DFT results

Q: What does DFT (PBEsol) give for the (11-20) GePb3C3Sn surface (P3m1, #156) (thickness t = 7.9 Å)?
A: The average nearest-neighbor distance ⟨dNN⟩ is 2.260 Å, the geometric slab thickness excluding atomic radii is 7.614 Å and the shortest nearest-neighbor distance is 2.078 Å.

Q: What does DFT (PBE) give for AlScO3 (R32, #155)?
A: The bulk modulus B is 199 GPa.
In the lab, AlScO3 (orthorhombic perovskite, Pnma) shows a bulk modulus of 218 GPa (298 K).

Task: estimate the WC result for HgCd2S2Se (P3m1, #156).
Answer: theoretical electronic gap between occupied and empty levels 0.185 eV

Task: estimate the PBEsol+D3(BJ) result for a sheet of BiSbS3 (P21/m) (1 layer).
Answer: E_vac − E_CBM 5.2 eV

Q: What does DFT-LDA give for PtIrSi2 (P2_1/m, #11)?
A: The average DOS within approximately ±0.2 eV of the Fermi level is 0.132 states/eV per atom.

Task: estimate the DFT-LDA result for the (11-20) TaTiHfN3 surface (P3m1, #156) (thickness t = 4.6 Å).
Answer: electron work function 4.0 eV

Task: estimate the r2SCAN meta-GGA result for the (100) tetragonal HfO2 surface (thickness t = 14.1 Å).
Answer: E_vac − E_CBM 1.6 eV
When HfO2 (phase not stated) is measured, the electron affinity is 2.7 eV.

Task: estimate the r2SCAN meta-GGA result for a neutral Ta-on-Mo antisite in MoTaS4 (P-6m2, #187) (24-atom supercell, referenced to the pure elements) (remark: doubtful: it includes the strain energy of another functional's geometry).
Answer: E_f -0.6 eV

Q: What does r2SCAN+SOC give for the (11-20) WNbCN surface (P3m1, #156) (thickness t = 4.4 Å) (remark: doubtful: it includes the strain energy of another functional's geometry)?
A: The surface formation energy is 3.5 J/m².

Task: estimate the DFT (PBEsol) result for the (001) surface of diamond cubic Si (Fd-3m) (10.9 Å film, hydrogen-capped).
Answer: E_vac − E_CBM 3.9 eV

Q: What does PET-OMAD-S+D3(BJ) (machine-learned potential) give for HgCd3S2Se2 (Cm, #8) (remark: without LO-TO splitting)?
A: The highest-frequency Γ mode without LO–TO splitting is 288 cm-1.

Task: estimate the DFT (PBE) result for the (100) BiSrO2Br surface (Cmcm, #63) (thickness t = 5.9 Å).
Answer: E_vac − E_CBM 3.8 eV